Calculations on FeNi2Pd3 (No. 65) with DFT (r2SCAN) yield an E_f of -0.07 eV atom⁻¹. With DFT (r2SCAN), we obtain for Sr4Sb6O19 (Pn-3) an E_f of -2.11 eV atom⁻¹. Calculations on Ti2BiO (Cmmm) with DFT (r2SCAN) yield an E_f of -1.42 eV atom⁻¹. With r2SCAN+rVV10, we obtain for CdZn3As2Cl2 (No. 26) an E_f of -0.64 eV atom⁻¹. Calculations on HfTaB2C (No. 166) with DFT (r2SCAN) yield an E_f of -0.92 eV atom⁻¹. With DFT (r2SCAN), we obtain for Ba2PdAu2 (No. 63) an E_f of -0.74 eV atom⁻¹. With r2SCAN+rVV10, we obtain for Mo2Re3O2N8H5 (No. 156) an E_f of -0.64 eV atom⁻¹. With DFT (r2SCAN), we obtain for KSrSiTe3 (Cmcm) an E_f of -1.11 eV atom⁻¹.